{"formula": "2H-WSSe", "case": "nanosheet, 1 monolayer", "xc": "LDA", "remark": "doubtful", "E_vac − E_CBM [eV]": 3.51}
{"formula": "ordered Hf₀.₅Ti₀.₅Ge₀.₅Si₁.₅", "sg": "#5", "xc": "PET-OMat-S (machine-learned potential)", "Voigt–Reuss–Hill shear modulus [GPa]": 87.99, "E_VRH [GPa]": 214.4, "νH": 0.218, "longitudinal sound speed in the polycrystalline material [km/s]": 6.016, "S-wave velocity of the polycrystalline material [km/s]": 3.611, "elastic Debye temperature θD [K]": 474.8}
{"formula": "Ag₂LuB₆", "sg": "#65", "xc": "PET-OMAD-S (machine-learned potential)", "atomic volume [A^3/atom]": 10.3}
{"formula": "spinel magnesium indium oxide", "sg": "#227", "xc": "PBE", "atomic volume [A^3/atom]": 13.2}
{"formula": "Co", "sg": "Fm-3m", "case": "Sn substituting for Co, 1 in 27", "xc": "r²SCAN", "remark": "doubtful", "net spin magnetisation per cell [Bohr magnetons]": 47.52}
{"formula": "TiCrC₂", "sg": "#166", "xc": "r²SCAN", "formation energy per atom [eV/atom]": -0.42}
{"formula": "platinum disulfide", "sg": "#164", "case": "nanosheet, 2L", "xc": "PBE+D3(BJ)", "ionization energy [eV]": 5.51}
{"formula": "ordered Ga₀.₇₅Al₀.₂₅As₀.₇₅Sb₀.₂₅", "sg": "#156", "case": "(112̄0) surface, 10.3 Å thick film", "xc": "PBE+D4", "ionization energy [eV]": 4.79}
{"formula": "ordered PtS₀.₂₅SeTe₀.₇₅", "sg": "#156", "case": "neutral missing selenium atom (v_Se) (site 3 of 4), 36 atoms/cell", "xc": "PBE+D3(BJ)", "N(E) within ~0.4 eV of EF [states/eV per atom]": 0.363}
{"formula": "HfTiS4", "sg": "Pc", "case": "(010) surface, 12.4 Å film", "xc": "r²SCAN", "ionization energy [eV]": 6.43}
{"formula": "L12 Pt3Fe", "sg": "Pm-3m", "case": "Ru substituting for Fe, 25% Ru", "xc": "PBEsol", "remark": "not the ground state; doubtful", "lattice parameter a [Å]": 3.861, "avg. dopant–NN distance (12 neighbors) [Å]": 2.738, "relative change in volume per atom [%]": 0.584}
{"formula": "cadmium sulfide", "sg": "#194", "case": "(101̄0) surface, 9.9 Å thick film", "xc": "PET-OMAD-S+D3(BJ) (machine-learned potential)", "surface energy γ [J m⁻²]": 0.85}